Calculated properties

crystal & space group & case & method & result \\
\hline
rhombohedral Zr2CSe & R-3m & (11-20) surface, 6.9 Å thin film & PBEsol & electronic DOS in a window of about ±0.2 eV centered on the Fermi energy 0.531 states/eV per atom \\
S-phase MgCuAl2 & - & (001) surface, 14.1 Å thin film & r²SCAN & electronic DOS in a window of about ±0.2 eV centered on the Fermi energy 0.344 states/eV per atom \\
orthorhombic TiTaSi4 & Amm2 & (010) surface, 3.5 Å thin film & PBEsol & electronic DOS in a window of about ±0.2 eV centered on the Fermi energy 0.983 states/eV per atom \\
cubic silicon diphosphide & - & (001) surface, 8.5 Å thin film & optB86b-vdW & electronic DOS in a window of about ±0.2 eV centered on the Fermi energy 0.082 states/eV per atom \\
tetragonal WGe2 (tungsten digermanide) & I4/mmm & (001) surface, 12.3 Å thin film & WC & electronic DOS in a window of about ±0.2 eV centered on the Fermi energy 0.699 states/eV per atom \\
MnP-type nickel germanide & - & (100) surface, 10.7 Å thin film & revPBE & electronic DOS in a window of about ±0.2 eV centered on the Fermi energy 0.440 states/eV per atom \\
rhombohedral GeBiTe2 & R-3m & - & BLYP & electronic DOS in a window of about ±0.2 eV centered on the Fermi energy 0.499 states/eV per atom; mean Fermi speed 9.648 10⁵ m/s \\
cubic RuCoNiAl & F-43m & (110) surface, 4.1 Å thin film & PBEsol & electronic DOS in a window of about ±0.2 eV centered on the Fermi energy 1.345 states/eV per atom; spin polarization ratio near the Fermi energy -26.56 %; maximum local spin moment 1.526 Bohr magnetons \\